First-principles data

r2SCAN + spin-orbit coupling gives NbNiTe5 (Cmcm) (r2SCAN structure, axes a < b < c) (remark: without dispersion, so weakly bound layers or chains may lie too far apart) an average Fermi velocity of 5.66 ×10⁵ m/s.

DFT-HSE06 gives NiLuB$_{4}$ (Pbam) (structure optimized with r2SCAN, axes chosen so that b > a > c) an average Fermi velocity of 4.86 ×10⁵ m/s.

DFT-HSE06 gives Ga$_{4}$YLi (P$\bar{6}$m2) (cell and coordinates from the r²SCAN meta-GGA) an average Fermi velocity of 6.72 ×10⁵ m/s.

r2SCAN + spin-orbit coupling predicts that W5Si3 (I4/mcm) (r2SCAN structure) has an average Fermi velocity of 3.79 ×10⁵ m/s.

DFT-r2SCAN predicts that Zr$_{5}$SiSb$_{3}$ (P6$_{3}$/mcm) (cell and coordinates from the r²SCAN meta-GGA) has an average Fermi velocity of 3.89 ×10⁵ m/s.

DFT-PBEsol gives Ag$_{4}$SrSb$_{2}$ (R$\bar{3}$m) (cell and coordinates from the r²SCAN meta-GGA) an average Fermi velocity of 6.55 ×10⁵ m/s.

r2SCAN + spin-orbit coupling predicts that L21 Zn$_{2}$AuAg (cell and coordinates from the r²SCAN meta-GGA) has an average Fermi velocity of 14.6 ×10⁵ m/s.

DFT-r2SCAN predicts that MoP4 (C2/c) (r2SCAN structure, axes a < c < b) (remark: its Fermi surface is small, so slight doping could change this greatly) has an average Fermi velocity of 3.37 ×10⁵ m/s.

DFT-r2SCAN predicts that CuSr (P6$_{3}$/mmc) (cell and coordinates from the r²SCAN meta-GGA) (remark: without dispersion, so weakly bound layers or chains may lie too far apart) has an average Fermi velocity of 6.32 ×10⁵ m/s.

DFT-HSE06 gives Ir$_{4}$Ba$_{3}$Ge$_{16}$ (I4/mmm) (cell and coordinates from the r²SCAN meta-GGA) an average Fermi velocity of 4.41 ×10⁵ m/s.

DFT-HSE06 gives Cu$_{2}$LiGe (Fm$\bar{3}$m) (cell and coordinates from the r²SCAN meta-GGA) an average Fermi velocity of 13.2 ×10⁵ m/s.

DFT-PBEsol predicts that OsZrSi (Pnma) (crystal structure from r2SCAN, cell edges b, a, c in order of increasing length) (remark: it has a gap, or nearly one, in some functional, so may be no metal) has an average Fermi velocity of 2.40 ×10⁵ m/s.